{"formula": "F6InLiSn", "sg": "P-31c, no. 163", "xc": "DFT-r2SCAN", "In quadrupolar coupling constant CQ (absolute value) [MHz]": 61.7, "highest pure quadrupole resonance frequency of indium [MHz]": 10.3, "principal EFG component Vzz at the Sn site [×10²¹ V/m²]": -1.84, "Sn quadrupolar asymmetry parameter ηQ": 0.00, "principal EFG component Vzz at the F site [×10²¹ V/m²]": 7.37, "F quadrupolar asymmetry parameter ηQ": 0.57}
{"formula": "BaLaCuSi3", "sg": "Fmmm", "xc": "DFT-r2SCAN", "La quadrupolar coupling constant CQ (absolute value) [MHz]": 8.20, "highest pure quadrupole resonance frequency of lanthanum [MHz]": 1.58, "principal EFG component Vzz at the Cu site [×10²¹ V/m²]": 6.52, "Cu quadrupolar asymmetry parameter ηQ": 0.09, "Cu quadrupolar coupling constant CQ (absolute value) [MHz]": 34.7, "highest pure quadrupole resonance frequency of copper [MHz]": 17.4}
{"formula": "C6H2O2Br4", "sg": "P2_1/c, no. 14", "xc": "r2SCAN+rVV10", "O quadrupolar coupling constant CQ (absolute value) [MHz]": 9.77, "highest pure quadrupole resonance frequency of oxygen [MHz]": 2.66}
{"formula": "SrSb2S4", "sg": "Cmcm", "xc": "r2SCAN+rVV10", "Sb quadrupolar coupling constant CQ (absolute value) [MHz]": 54.8, "highest pure quadrupole resonance frequency of antimony [MHz]": 16.3}